{"compound": "Al(N(CH3)2)(iPr-amd) adsorbed on Al/Cu-terminated η2-CuAl(001) (axes b < c < a)", "system": "iPr-amd: N,N'-diisopropylacetamidinate", "method": "rev-vdW-DF2", "net Bader charge on the adsorbate [e]": 0.26, "work function change on adsorption (one adsorbate per 1.48 nm²) [eV]": -1.28, "highest harmonic wavenumber of the adsorbate [cm-1]": 3062}
{"compound": "SiH₃N(CH₃)₂/NiSi(111) adsorption system (Ni/Si-terminated, 3.5 N(CH₃)₂/nm² preadsorbed)", "system": "1.16 nm² cell", "method": "rev-vdW-DF2", "remark": "an adsorbed state may be short-lived", "net Bader charge on the adsorbate [e]": -0.01, "work function change on adsorption [eV]": 0.08, "highest harmonic wavenumber of the adsorbate [cm-1]": 2999}